First-principles data

- triclinic ZrAgF6 (P-1, No. 2), wavelength: 193: HSE06 refractive index at 193 nm on HSE06's bands 1.51, birefringence at 193 nm on HSE06's bands 0.152
- sphalerite (ZnS), wavelength: 193: HSE06 refractive index at 193 nm on HSE06's bands 2.95, birefringence at 193 nm on HSE06's bands 0.000
- tetragonal Sr8Sb4OF2 (I4/mmm, No. 139), wavelength: 193: HSE06 refractive index at 193 nm on HSE06's bands 1.29, birefringence at 193 nm on HSE06's bands 0.123